First-principles data

Calculations on an ordered monolayer of the thiol C2H6S (R-SH → RS* + ½ H2, R = ethyl) on pristine Co(0001) (surface density 3.81 molecules per nm², 1 in each cell) with r2SCAN+rVV10 on rev-vdW-DF2 geometries (remark: this kind of calculation missed its lab check; such changes were mostly too negative) yield a change in work function on coating of -2.02 eV.
With r2SCAN+rVV10 on rev-vdW-DF2 geometries, we obtain for an ordered monolayer of the alkyne C14H26 (R-C≡CH → RCC* + ½ H2, R = dodecyl) on bare Cu(100) (4.51 molecules per nm², 2 per cell) (remark: this kind of calculation missed its lab check; such changes were mostly too negative) a change in work function on coating of -1.79 eV.
Calculations on an ordered monolayer of the phosphonic acid C10H6F17O3P (R-PO(OH)2 → RPO3H* + H*, R = 1H,1H,2H,2H-perfluorodecyl, H* on a surface anion) on bare anatase TiO2(101) (3.45 molecules per nm², 2 per cell) with BEEF-vdW on rev-vdW-DF2 geometries (remark: this kind of calculation missed its lab check; such changes were mostly too negative) yield a change in work function on coating (the step in the vacuum level, with no band bending) of 0.48 eV.
With BEEF-vdW on rev-vdW-DF2 geometries, we obtain for an ordered monolayer of the sulfonic acid C4H10O3S (R-SO3H → RSO3* + H*, R = butyl, H* on a surface anion) on unmodified HfO2(001) in the monoclinic phase (surface density 3.79 molecules per nm², 1 in each cell) (remark: this kind of calculation missed its lab check; such changes were mostly too negative) a change in work function on coating (the step in the vacuum level, with no band bending) of -1.32 eV.
With rev-vdW-DF2, we obtain for an ordered monolayer of the alkyne C10H18 (R-C≡CH → RCC* + ½ H2, R = octyl) on pristine Au(111) (surface density 4.58 molecules per nm², 1 in each cell) (remark: this kind of calculation missed its lab check; such changes were mostly too negative; without the herringbone reconstruction) a change in work function on coating of -2.19 eV.
With optB88-vdW on rev-vdW-DF2 geometries, we obtain for an ordered monolayer of the phosphonic acid C10H6F17O3P (R-PO(OH)2 → RPO3* + H2, R = 1H,1H,2H,2H-perfluorodecyl) on pristine Mo(110) (surface density 2.38 molecules per nm², 1 in each cell) (remark: this kind of calculation missed its lab check; such changes were mostly too negative; noisy by about 0.05 eV) a change in work function on coating of -0.45 eV.
Calculations on an ordered monolayer of the carboxylic acid C12H24O3 (R-COOH → RCOO* + H*, R = 11-hydroxyundecyl, H* on a surface anion) on unmodified WO3(001) in the monoclinic phase (surface density 1.84 molecules per nm², 1 in each cell) with r2SCAN+rVV10 on rev-vdW-DF2 geometries (remark: this kind of calculation missed its lab check; such changes were mostly too negative; protons moved, so the layer isn't quite the equation's product) yield a change in work function on coating (the step in the vacuum level, with no band bending) of -1.28 eV.
Calculations on an ordered monolayer of the phosphonic acid C18H39O3P (R-PO(OH)2 → RPO3* + H2, R = octadecyl) on pristine W(110) (surface density 3.54 molecules per nm², 1 in each cell) with BEEF-vdW on rev-vdW-DF2 geometries (remark: this kind of calculation missed its lab check; such changes were mostly too negative) yield a change in work function on coating of -1.47 eV.